Simulation summary

Cu3TlS2 [P-3m1] was studied in PBEsol, where its second-order elastic constant C13 equals 19.91 GPa, its second-order elastic constant C33 equals 17.89 GPa, its second-order elastic constant C44 equals 20.13 GPa, its Poisson's ratio (Voigt–Reuss–Hill average) equals 0.279, its polycrystalline longitudinal sound velocity equals 2.574 km/s and its transverse wave speed cT in a polycrystalline solid equals 1.425 km/s.

Within PBEsol, Ti2InS [R3m] is found to have a second-order elastic constant C13 of 80.71 GPa, a second-order elastic constant C33 of 185.4 GPa, a second-order elastic constant C44 of 81.21 GPa, an intraband plasma frequency ωp (isotropic average) of 3.191 eV, a ħω_p,ab of 3.643 eV and a Drude ħω_p (c-axis component) of 2.001 eV.

MgCaS2 [P4/mmm] was studied in PBEsol, where its second-order elastic constant C13 equals 29.88 GPa, its second-order elastic constant C33 equals 144.2 GPa, its second-order elastic constant C44 equals 38.77 GPa, its Poisson's ratio (Voigt–Reuss–Hill average) equals 0.225, its polycrystalline longitudinal sound velocity equals 6.965 km/s and its transverse wave speed cT in a polycrystalline solid equals 4.148 km/s.

Within PBEsol, Sc2YGaN4 [R3m] is found to have a second-order elastic constant C13 of 99.77 GPa, a second-order elastic constant C33 of 395.3 GPa, a second-order elastic constant C44 of 93.31 GPa, a Poisson's ratio (Voigt–Reuss–Hill average) of 0.282, a polycrystalline longitudinal sound velocity of 7.805 km/s and a transverse wave speed cT in a polycrystalline solid of 4.303 km/s.

Within BEEF-vdW, KAuF6 [R-3] is found to have a second-order elastic constant C13 of 9.59 GPa, a second-order elastic constant C33 of 42.75 GPa, a second-order elastic constant C44 of 7.04 GPa, a Poisson's ratio (Voigt–Reuss–Hill average) of 0.293, a polycrystalline longitudinal sound velocity of 2.708 km/s and a transverse wave speed cT in a polycrystalline solid of 1.465 km/s.

Rh2Pd [I4/mmm] was studied in HSE06, where its second-order elastic constant C13 equals 190.6 GPa, its second-order elastic constant C33 equals 322.3 GPa, its second-order elastic constant C44 equals 126.1 GPa, its Poisson's ratio (Voigt–Reuss–Hill average) equals 0.316, its polycrystalline longitudinal sound velocity equals 5.518 km/s and its transverse wave speed cT in a polycrystalline solid equals 2.862 km/s.

BiBaLi [P63/mmc] was studied in PBEsol, where its second-order elastic constant C13 equals 19.16 GPa, its second-order elastic constant C33 equals 39.31 GPa, its second-order elastic constant C44 equals 25.99 GPa, its Poisson's ratio (Voigt–Reuss–Hill average) equals 0.193, its polycrystalline longitudinal sound velocity equals 3.152 km/s and its transverse wave speed cT in a polycrystalline solid equals 1.944 km/s.

Within HSE06, AgSrBa2 [P4mm] is found to have a second-order elastic constant C13 of 7.67 GPa, a second-order elastic constant C33 of 22.24 GPa, a second-order elastic constant C44 of 8.82 GPa, a Poisson's ratio (Voigt–Reuss–Hill average) of 0.242, a polycrystalline longitudinal sound velocity of 2.415 km/s and a transverse wave speed cT in a polycrystalline solid of 1.409 km/s.